DFT results

r2SCAN+D3(BJ)+SOC predicts that C substituting for P (site 1 of 6) in InAlP2 (Pm) (1 in 12) has a calculated largest eigenvalue gap in the neighborhood of the Fermi level of 1.620 eV and a calculated HOMO-LUMO energy gap ΔE_HL of 0.000 eV. Experimentally, Al0.5In0.5P (alloy, F-43m) has a smallest direct gap of 2.61 eV (film, 6e+17 carriers per cm³, p-type cladding layer in laser structure, photoreflectance).
GGA-PBEsol predicts that cadmium on the molybdenum site (Cd_{Mo}) in scheelite-type MoBaO4 (1 in 4) has a substitution energy E_sub of 12.77 eV.
PET-MAD-S 1.6 (machine-learned potential) predicts that AuCsS2 (P4/mbm) has a compression modulus of 28 GPa.
GGA-PBEsol gives magnesium on the indium site (Mg_{In}) in InPd2Hf (P4/mmm) (under +1.6% of biaxial strain in the (001) plane (on the ordered crystal's own axes), 1 in 8) a lattice parameter a of 3.401 angstrom, a cell parameter along the c axis of 6.201 angstrom, a doped-site bond distance d_avg, averaged over the 14 nearest neighbours of 3.062 angstrom and a relative change in volume per atom of -0.100 %.
LDA gives K2HF (R-3m) an electron band mass of 0.54 mₑ.
r²SCAN predicts that sulfur on the tellurium site (S_{Te}) in Sc2TeSe (R3m) (1 in 7) has a density of electronic states g(E) within roughly 0.4 eV on either side of the Fermi level of 0.473 states/eV per atom.
GGA-PBEsol gives a neutral Pb vacancy (site 2 of 4) in Pb4Sn4S7Se (Pm) (32-atom cell) a calculated HOMO-LUMO energy gap ΔE_HL of 0.000 eV.
GGA-PBEsol predicts that magnesium on the aluminum site (Mg_{Al}) (site 2 of 6) in Al6GaNP6 (Cm) (1 in 18) has a calculated largest eigenvalue gap in the neighborhood of the Fermi level of 0.726 eV and a calculated HOMO-LUMO energy gap ΔE_HL of 0.000 eV.
HSE12s predicts that a (100)-oriented surface of TaHfC2 (P4/nmm) (8.0 Å film) has a calculated energy gap of 0.00 eV.
r²SCAN gives neutral gold on the magnesium site (Au_{Mg}) in AuMg3N (Pm-3m) (40-atom cell) a density of electronic states g(E) within roughly 0.4 eV on either side of the Fermi level of 0.301 states/eV per atom.
SevenNet-0 (machine-learned potential) predicts that neutral hydrogen at an interstitial site (H_{i}) in Sn3HfO8 (P2) (24-atom cell, from the pure elements) has an E_form of 0.56 eV.
HSE predicts that a (10-10)-oriented surface of Zn3CuSc3Si2 (P-62m) (5.5 Å film) has a work function of 3.53 eV.
r2SCAN+D3(BJ)-ATM gives strontium on the indium site (Sr_{In}) in corundum-type In2O3 (1 in 16) a M_tot per cell of 1 Bohr magnetons and a maximum local spin moment of 0.127 Bohr magnetons.
GGA-PBEsol gives the (100) surface of SrMgIn3 (I-4m2) (9.3 Å film) a work function of 3.67 eV.
HSEsol gives the (110) surface of RaF2 (Fm-3m) (4.5 Å film) an EA of 0.87 eV.
GGA-PBEsol predicts that iron on the aluminum site (Fe_{Al}) (site 1 of 2) in Al2In4P3As3 (P3m1) (1 in 8) (remark: doubtful: the moment doesn't fit the electron count, so bands are partly filled on this k-mesh) has a M_tot per cell of 4.559 Bohr magnetons and a maximum local spin moment of 3.293 Bohr magnetons.
LDA predicts that neutral aluminum on the arsenic site (Al_{As}) in Al2Ga2P3As (Cmm2) (32-atom cell) (remark: doubtful: the moment doesn't fit the electron count, so bands are partly filled on this k-mesh) has a M_tot per cell of 1.012 Bohr magnetons and a maximum local spin moment of 0.100 Bohr magnetons.
HSE predicts that a (110) film of Rh4Pt5 (about 12 Å thick ({100} on the underlying cubic axes), with Ni for the outermost Pt) (remark: doubtful) has a work function of 4.36 eV.
MACE-MPA-0 (machine-learned potential) gives InGa2AgLa (F222) a volume per atom of 22.4 Å³ per atom.
r2SCAN+rVV10 predicts that the neutral oxygen vacancy (V_{O}) (site 2 of 6) in AlZn3ScO6 (R3m) (33-atom cell, from the pure elements) has an E_form of 4.23 eV.
rVV10 gives MoTaS2Se2 (Pmc21) a formation enthalpy of -0.85 eV per atom.
GGA-PBEsol gives a (100)-oriented surface of Ga2In2Mg7 (C2/m) (10.3 Å film) a surface energy per unit area of 0.79 J/m².
r2SCAN+D3(BJ) gives neutral silver on the strontium site (Ag_{Sr}) in Ag2SrTe2 (I4/mmm) (25-atom cell, from the pure elements) (remark: doubtful: it includes the strain energy of another functional's geometry) an E_form of 4.76 eV.
sX-LDA gives a (10-10)-oriented surface of MgCsI3 (P63/mmc) (7.0 Å film) a calculated energy gap of 4.04 eV. Measurements on bulk MgCsI3 (CsNiCl3 type, P63/mmc) find a band gap of 4.8 eV (approximate value).
HSE gives a (11-20)-oriented surface of LaRbS2 (R-3m) (8.5 Å film) a surface energy per unit area of 0.60 J/m².
RS-DDH predicts that lutetium on the hafnium site (Lu_{Hf}) in Hf2Ba3O7 (I4/mmm) (1 in 4) has a calculated largest eigenvalue gap in the neighborhood of the Fermi level of 4.699 eV, a calculated HOMO-LUMO energy gap ΔE_HL of 0.000 eV and a maximum local spin moment of 0.241 Bohr magnetons.
r2SCAN+SOC gives Ta substituting for Sc in MgScRhIn3 (Pmma) (1 in 4) a density of electronic states g(E) within roughly 0.4 eV on either side of the Fermi level of 0.403 states/eV per atom.
r2SCAN+SOC predicts that a neutral La-on-Ba antisite in BaLa3Ag4 (P4/mmm) (32-atom cell) has a density of electronic states g(E) within roughly 0.4 eV on either side of the Fermi level of 0.911 states/eV per atom.
rVV10 gives CaI2 (R-3m) a calculated energy gap of 3.19 eV. As measured, CaI2 (P-3m1) has a band gap of 6.0 eV.
HSEsol predicts that nickel on the rhodium site (Ni_{Rh}) in a sheet of AlRhCl6 (1 in 4) has an EA of 7.71 eV.
GGA-PBEsol predicts that a (100)-oriented surface of GaBa2AsP (Pmmn) (4.3 Å film) has a surface energy per unit area of 0.57 J/m².
HSE gives a (010)-oriented surface of MgLiCl2Br (P21/m) (5.6 Å film) a calculated smallest direct gap of 5.770 eV.